With DFT-PBE, we obtain for Ga₃AlP₂As₂ (Amm2) (+2.4% strain along the [010] axis, no transverse cell relaxation) an average nearest-neighbor distance of 2.434 Å, a shortest bond length from Al to its first coordination sphere of 2.406 Å and a maximum first-shell Al–neighbour separation r_max of 2.488 Å.
With DFT-PBE, we obtain for the rubidium copper telluride RbCuTe (P4/nmm) ((001)-plane biaxial strain: +1%, cell clamped out of plane) an average nearest-neighbor distance of 3.036 Å, a shortest bond length from Cu to its first coordination sphere of 2.766 Å and a maximum first-shell Cu–neighbour separation r_max of 2.766 Å.
With DFT-PBE, we obtain for Tl (P6₃/mmc) ((0001)-plane biaxial strain: +1%, cell clamped out of plane) (remark: doubtful: the k-mesh, or the interpolation on it, may be too coarse) an average nearest-neighbor distance of 3.489 Å and a shortest bond length from Tl to its first coordination sphere of 3.489 Å.
With DFT-PBE, we obtain for the zirconium iron germanide Zr₂Fe₃Ge (P6₃/mmc) (+3% strain along the [0001] axis, no transverse cell relaxation) an average nearest-neighbor distance of 2.624 Å, a shortest bond length from Fe to its first coordination sphere of 2.424 Å and a maximum first-shell Fe–neighbour separation r_max of 3.019 Å.
Calculations on the barium zirconium sulfide BaZrS₂ (R3̄m) (+2.25% strain along the [11̄00] axis, no transverse cell relaxation) with DFT-PBE yield an average nearest-neighbor distance of 2.784 Å, a shortest bond length from S to its first coordination sphere of 2.675 Å and a maximum first-shell S–neighbour separation r_max of 2.704 Å.
Calculations on the hafnium zirconium titanium oxide HfZrTi₂O₈ (P4̄m2) ((110)-plane biaxial strain: -2.4%, cell clamped out of plane) with DFT-PBEsol yield an average nearest-neighbor distance of 1.950 Å, a shortest bond length from Ti to its first coordination sphere of 1.939 Å and a maximum first-shell Ti–neighbour separation r_max of 1.946 Å.
Calculations on CdAs₂O₆ (P3̄1m) ((0001)-plane biaxial strain: +3%, cell clamped out of plane) with DFT-PBEsol yield an average nearest-neighbor distance of 1.936 Å, a shortest bond length from As to its first coordination sphere of 1.882 Å and a maximum first-shell As–neighbour separation r_max of 1.882 Å.
With DFT (r2SCAN), we obtain for Si8C7Ge (Pm) (+2.4% uniaxial strain along [001], other dimensions held) an average nearest-neighbor distance of 1.926 Å, a shortest bond length from Ge to its first coordination sphere of 2.200 Å and a maximum first-shell Ge–neighbour separation r_max of 2.263 Å.
With rVV10, we obtain for Sc₂CCl₂ (P3̄m1) (in the unit cell of Ti₂CCl₂) an average nearest-neighbor distance of 2.368 Å and a mean bond length between the Sc site and its 3 nearest neighbours of 2.254 Å.
Calculations on WMoS₃Te (P3m1) ((0001)-plane biaxial strain: +3%, cell clamped out of plane) with PBE+D3(BJ) yield an average nearest-neighbor distance of 2.483 Å, a shortest bond length from Mo to its first coordination sphere of 2.421 Å and a maximum first-shell Mo–neighbour separation r_max of 2.712 Å.
Calculations on CdGeS₂ (I4/mcm) (+2.25% strain along the [001] axis, no transverse cell relaxation) with PBE+D3(BJ) yield an average nearest-neighbor distance of 2.464 Å, a shortest bond length from Cd to its first coordination sphere of 2.983 Å and a maximum first-shell Cd–neighbour separation r_max of 2.983 Å.
With PBE+D3(BJ), we obtain for InGa₇Te₃Se₅ (P3m1) (under +3.38% shear between [112̄0] and [0001]) an average nearest-neighbor distance of 2.530 Å, a shortest bond length from In to its first coordination sphere of 2.618 Å and a maximum first-shell In–neighbour separation r_max of 2.635 Å.
With DFT-PBEsol, we obtain for the indium aluminum oxide InAlO₃ (Cm) (in the unit cell of GaAlO₃) an average nearest-neighbor distance of 1.846 Å and an average first-shell bond length around the In site of 2.054 Å.
Calculations on the tin platinum selenide Sn₂Pt₃Se₁₀ (P3̄m1) (in the unit cell of Ti₂Pt₃Se₁₀) with PBE+D3(BJ) yield an average nearest-neighbor distance of 2.572 Å and a mean bond length between the Sn site and its 6 nearest neighbours of 2.685 Å.
With DFT-PBEsol, we obtain for SrHfSb2Te2 (P4mm) (-2.25% biaxial strain in the (100) plane, other dimensions held) an average nearest-neighbor distance of 3.007 Å, a shortest bond length from Sr to its first coordination sphere of 3.202 Å and a maximum first-shell Sr–neighbour separation r_max of 3.415 Å.
Calculations on CrN (P63/mmc) (on the lattice of WN) with DFT-PBEsol yield an average nearest-neighbor distance of 2.177 Å and a mean bond length between the Cr site and its 6 nearest neighbours of 2.177 Å.